First-principles data

* Cl5CoCs3 (I4/mcm): r2SCAN+U+rVV10 net spin moment 0.3 μB per atom
* AgBr2Cl5 (P1): r2SCAN+rVV10 hole DOS mass mdh 3.5 mₑ, effective valence band density of states (300 K) 1.7e+20 per cm³, VB1–VB2 splitting 0.46 eV
* Mo3Na2O16Te3 (C2): r2SCAN 44 component of the elastic stiffness tensor in Voigt notation 20.1 GPa, 55 component of the elastic stiffness tensor in Voigt notation 27.1 GPa, 66 component of the elastic stiffness tensor in Voigt notation 26.4 GPa, 15 component of the elastic stiffness tensor in Voigt notation -6.2 GPa, 25 component of the elastic stiffness tensor in Voigt notation 2.0 GPa, 35 component of the elastic stiffness tensor in Voigt notation -2.0 GPa
* CaLaRh4Ge4 (P4/mmm): r2SCAN 11 component of the elastic stiffness tensor in Voigt notation 208 GPa, 12 component of the elastic stiffness tensor in Voigt notation 89.0 GPa, 13 component of the elastic stiffness tensor in Voigt notation 82.4 GPa, 33 component of the elastic stiffness tensor in Voigt notation 162 GPa, 44 component of the elastic stiffness tensor in Voigt notation 66.3 GPa, 66 component of the elastic stiffness tensor in Voigt notation 93.1 GPa
* C12H13NO5 (P-1): HSE06 calculated band-gap energy 3.6 eV
* Eu4F10K (I4/m): r2SCAN+U average europium spin moment with its induced spin polarisation included 6.74 μ_B
* CsGa2HgI8 (P-3): r2SCAN+rVV10 net spin moment 0.0 μB per atom
* LiGa(SO4)2 (C2/m): r2SCAN convex hull distance ΔE_hull 7 meV per atom, energy of cohesion 4.49 eV atom⁻¹, density ρ 3.40 g/cc